Simulation summary

CuHgBe2GaTe5 (C2221) / r²SCAN+rVV10 / mean atomic volume 26.4 A^3/atom
trimanganese silicide (Mn₃Si) (P4₂/n, No. 86) / r2SCAN meta-GGA / net magnetic moment μ 0.00 μB per atom
Tl₈TiO₆ (R-3, No. 148), (21-31) surface plane / r²SCAN+rVV10 / surface energy 0.36 J/m^2
YBi₁₁W₄Te₄O₄₂ (P1, No. 1) / r²SCAN+U / density 8.68 g/cm³ / E_compound − E_competing phases 12 meV atom⁻¹
BeGaAlO₄ (Pnma, No. 62), interstitial F atom / r²SCAN, against HSE06's band edges / acceptor level above the VBM 3.39 eV / depth of the deepest CTL from the closest band edge 3.12 eV
Cs₂BaSiO₄ (P2₁/c, No. 14) / HSE06 hybrid DFT / calculated band gap 5.10 eV
AsSeCl (P2₁/c, No. 14) / HSE06 hybrid DFT / calculated Eg^dir 2.43 eV / bandgap calculated with spin–orbit coupling (SOC) 2.37 eV
TmNi₄P₂ (P4₂/mnm, No. 136) / r2SCAN meta-GGA / shear modulus 86 GPa / elastic modulus (E) 224 GPa